Compound & Space group & Functional & Result & experiment \\
\hline
Fr$_2$ZrI$_6$ (francium zirconium iodide) & Fm-3m & r2SCAN+rVV10 shifted to the HSE06 gap & static refractive index n(0) 2.13; ion-clamped dielectric constant 4.56; n(589 nm) 2.32; direct absorption onset at α = 1 μm⁻¹ 2.82 eV; calculated blueshift of the absorption onset from the bandgap 0.18 eV; direct absorption onset at α = 10 μm⁻¹ 2.97 eV & - \\
BiMgO$_3$ (bismuth magnesium oxide) & R3 & r2SCAN shifted to the HSE06 gap & static refractive index n(0) 2.22; ion-clamped dielectric constant 4.93; n(589 nm) 2.39; Δn(λ → ∞) 0.039; 589 nm birefringence 0.041; direct absorption onset at α = 1 μm⁻¹ 2.63 eV & - \\
As1 Bi3 O7 & P-1 & r2SCAN shifted to the HSE06 gap & static refractive index n(0) 2.29; ion-clamped dielectric constant 5.25; n(589 nm) 2.38; Δn(λ → ∞) 0.092; 589 nm birefringence 0.105; constringence 20 & - \\
Cu2 Dy1 Ga1 O7 Sr2 & Ima2 & r2SCAN shifted to the HSE06 gap & static refractive index n(0) 2.11; ion-clamped dielectric constant 4.44; n(589 nm) 2.23; Δn(λ → ∞) 0.314; 589 nm birefringence 0.439; constringence 10 & - \\
C$_8$H$_4$Br$_6$ & P2$_1$/c & r2SCAN+rVV10 shifted to the HSE06 gap & static refractive index n(0) 1.93; ion-clamped dielectric constant 3.73; n(589 nm) 1.99; Δn(λ → ∞) 0.072; 589 nm birefringence 0.074; constringence 22 & - \\
Rb$_2$PO$_3$F (dirubidium monofluorophosphate) & Pnma & r2SCAN shifted to the HSE06 gap & static refractive index n(0) 1.51; ion-clamped dielectric constant 2.28; n(589 nm) 1.52; Δn(λ → ∞) 0.021; 589 nm birefringence 0.022; constringence 82 & - \\
SiO2 & I-42d & r2SCAN shifted to the HSE06 gap & static refractive index n(0) 1.45; ion-clamped dielectric constant 2.11; n(589 nm) 1.46; Δn(λ → ∞) 0.005; 589 nm birefringence 0.005; constringence 90 & SiO2 (phase not stated): electronic permittivity 2.37; SiO2 (quartz (amethyst), P3121): size of the birefringence 0.009 (single crystal); SiO2 (quartz, P3121): refractive index 1.553 (at 589.3 nm, 293 K) \\
BaNd$_2$MnS$_5$ (barium neodymium manganese sulfide) & I4/mcm & r2SCAN shifted to the HSE06 gap & static refractive index n(0) 2.56; ion-clamped dielectric constant 6.53; n(589 nm) 2.78; Δn(λ → ∞) 0.026; 589 nm birefringence 0.042; direct absorption onset at α = 1 μm⁻¹ 2.43 eV & - \\
Ba3 Ca1 Ge2 O8 & P-3m1 & r2SCAN shifted to the HSE06 gap & static refractive index n(0) 1.81; ion-clamped dielectric constant 3.29; n(589 nm) 1.84; Δn(λ → ∞) 0.059; 589 nm birefringence 0.062; constringence 47 & - \\
PdAu$_2$F$_8$ (palladium gold fluoride) & C2/m & r2SCAN+rVV10 shifted to the HSE06 gap & static refractive index n(0) 3.14; ion-clamped dielectric constant 9.83; Δn(λ → ∞) 2.401; 589 nm birefringence 1.249; direct absorption onset at α = 1 μm⁻¹ 1.56 eV; calculated blueshift of the absorption onset from the bandgap 0.13 eV & - \\
Na$_2$LiVBr$_6$ (sodium lithium vanadium bromide) & R3 & r2SCAN+U+rVV10 shifted to the HSE06 gap & static refractive index n(0) 1.90; ion-clamped dielectric constant 3.60; n(589 nm) 1.99; Δn(λ → ∞) 0.010; 589 nm birefringence 0.026; direct absorption onset at α = 1 μm⁻¹ 2.62 eV & - \\
KCaMnBr$_5$ (potassium calcium manganese bromide) & C2/c & r2SCAN+U+rVV10 shifted to the HSE06 gap & static refractive index n(0) 1.73; ion-clamped dielectric constant 2.98; n(589 nm) 1.76; Δn(λ → ∞) 0.023; 589 nm birefringence 0.025; constringence 32 & - \\
CsCuZnS$_2$ (cesium copper zinc sulfide) & Cmme & r2SCAN+rVV10 shifted to the HSE06 gap & static refractive index n(0) 2.17; ion-clamped dielectric constant 4.69; n(589 nm) 2.25; Δn(λ → ∞) 0.102; 589 nm birefringence 0.139; constringence 18 & - \\
Zn(BF$_4$)$_2$ (zinc fluoroborate) & C2/c & r2SCAN+rVV10 shifted to the HSE06 gap & static refractive index n(0) 1.38; ion-clamped dielectric constant 1.89; n(589 nm) 1.38; Δn(λ → ∞) 0.017; 589 nm birefringence 0.017; constringence 140 & - \\
FrWCl$_6$ (francium tungsten chloride) & C2/c & r2SCAN+U+rVV10 shifted to the HSE06 gap & static refractive index n(0) 2.08; ion-clamped dielectric constant 4.33; n(589 nm) 2.30; Δn(λ → ∞) 0.048; 589 nm birefringence 0.055; direct absorption onset at α = 1 μm⁻¹ 1.50 eV & - \\
C18H15ClO4 & P21 & r2SCAN+rVV10 shifted to the HSE06 gap & static refractive index n(0) 1.72; ion-clamped dielectric constant 2.96; n(589 nm) 1.76; Δn(λ → ∞) 0.172; 589 nm birefringence 0.194; constringence 23 & - \\